| compound | case | functional | shortest H-Ni contact [Å] | Bader charge of the H solute [e] | change in grain boundary normal expansion with respect to the clean boundary [Å] |
|---|---|---|---|---|---|
| interstitial H solute at the symmetric Σ5 (210) grain boundary with tilt axis [001] in CsCl-structure NiAl | 5.45 solutes per nm² of boundary | r2SCAN | 1.60 | -0.30 | 0.10 |